{"formula": "gas-phase dissociative ionization e⁻ + EtCOOH → CH2C(O)OH + CH3⁺ + 2 e⁻", "case": "parent molecule: propionic acid", "xc": "PBE0-D3(BJ)//ωB97X-D3(BJ)", "thermochemical reaction threshold ΔE(0 K) [eV]": 13.57}
{"formula": "F⁺ fragment ion production via e⁻ + GeH2FCl → GeH2Cl + F⁺ + 2e⁻ in the gas phase", "xc": "ωB97M-V//ωB97X-D3(BJ)", "remark": "not checked against measurements", "thermochemical reaction threshold ΔE(0 K) [eV]": 22.78}
{"formula": "polar o-Hf0.5Zr0.5O2 with 12.5% of the cations replaced by Sc and 3.12% of the O sites left vacant as compensation", "case": "stress-free, one quasi-random Hf14Zr14Sc4O62 cell, uniform polarization reversal with oxygen crossing the cation planes, through Pbcm", "xc": "r2SCAN+rVV10", "remark": "not checked against measurements", "energy barrier for polarization reversal [meV per formula unit]": 178.8, "ΔE(reversed − initial), same dopant site occupancy [meV per formula unit]": 15.2, "spontaneous polarization P_s (half the switched charge along c) [μC/cm2]": 73.2}
{"formula": "NH2/NH-terminated β-Si3N4(0001) (6.0 NH2 nm⁻², 6.0 NH nm⁻²)", "case": "band of the scissor of NH2 bonded to Si (3 modes per cell) at the reacting site after the step N-H* + Hf(NEtMe)4 → N-Hf(NEtMe)3* + HNEtMe, 1.5 nm² cell", "xc": "PBEsol", "remark": "not checked against measurements; the product may have lower forms; rough, from few k-points", "I_IR per cell (in-plane, x + y) [km/mol]": 37}
{"formula": "low-density a-InGaZnO4 model with ρ = 5.53 g·cm⁻³", "case": "Ga atom (bonded to 4 O; 2.89 Å from the defect) at an O vacancy (charge +2; the missing O was bonded to 2 Ga and 2 Zn; nearest metals Zn at 2.1 Å, Ga at 2.3 Å, Ga at 2.4 Å, Zn at 2.4 Å and Ga at 2.9 Å)", "xc": "r²SCAN", "remark": "such values missed their lab check; a learned potential made the glass", "⁷¹Ga QCC (C_Q) [MHz]": -20.2, "η_Q": 0.64}
{"formula": "gaseous IrOCl⁻", "case": "doublet, anion of: chlorooxoiridium", "xc": "r2SCAN-D4//ωB97X-D3(BJ)", "remark": "a ground state's spin is unsure", "E_elec(S = 3/2) − E_elec(S = 1/2) [eV]": 0.10}
{"formula": "α-cristobalite SiO2(101) surface with 4.9 single silanol groups per nm²", "case": "band of the bend of OH bonded to Si (the lower in wavenumber of 2 such; one mode per cell) at the reacting site before the step O-H* + Hf(OMe)4 → O-Hf(OMe)3* + MeOH, 1.6 nm² cell", "xc": "r2SCAN+rVV10", "remark": "not checked against measurements", "out-of-plane IR intensity per cell [km/mol]": 3.0}
{"formula": "Mg-doped m-ZrO2 (P21/c), 3.12 cat% Mg, with 1.56% compensating O vacancies", "case": "clamped to the polar phase's (111) plane at +1% biaxial strain, in its own lowest orientation, one quasi-random Zr31MgO63 cell", "xc": "HSE06 on r2SCAN+rVV10 geometries", "remark": "not checked against measurements; the monoclinic phase is strongly distorted", "highest occupied state relative to that of the polar Pca2_1 film (anion alignment) [eV]": -0.15, "conduction-band offset relative to the polar Pca21 film (anion-aligned) [eV]": -0.29}
{"formula": "Cl substituting for Al at the Σ3 (112)[11̄0] symmetric tilt grain boundary in RuAl with the CsCl structure", "case": "solute coverage of one atom per 0.87 nm²", "xc": "r²SCAN", "remark": "not checked against measurements; the host has moments that may be an artifact", "free-surface minus interface segregation energy per solute atom (Rice-Wang, negative = embrittling), with the most stable site on either fracture surface [eV]": -3.71, "change in work of separation per area, solute in the most favourable surface site on either side of the fracture [J m⁻²]": -0.68, "E(solute at its most stable site on either fracture surface) − E(solute substituted in bulk RuAl) [eV]": -4.57}
{"formula": "the gas-phase ion-pair formation e⁻ + OEt → HCHO⁺ + CH3⁻ + e⁻", "case": "parent molecule: ethoxyl radical", "xc": "CCSD(T)//ωB97X-D3(BJ)", "remark": "not checked against measurements; a structure keeps a stray imaginary mode", "thermochemical reaction threshold ΔE(0 K) [eV]": 11.26}
{"formula": "gas-phase reaction Mg(tBu)Cl → MgCl + tBu", "xc": "r2SCAN-D4//PBE0-D3(BJ)", "remark": "not checked against measurements", "enthalpy of bond dissociation at 298 K [kJ/mol]": 166.0}
{"formula": "Zn at the coherent twin boundary of a Σ3 (111)[1-10] symmetric tilt bicrystal of fcc Cu", "case": "substituting for Cu, 3.01 solute atoms per nm²", "xc": "PBEsol + Landauer transport", "remark": "the same calculation in r2SCAN missed its lab check on pure metals' clean boundaries; the solute hardly binds there; the solute's site lies off the boundary plane; may not be converged", "solute contribution to the specific grain boundary resistance [fΩ m²]": 0.0019, "Sharvin-corrected specific resistance [fΩ m²]": 0.0285, "average probability of electron reflection [%]": 3.08, "area-normalised Landauer conductance, G/A [×10¹⁵ S/m²]": 1.080}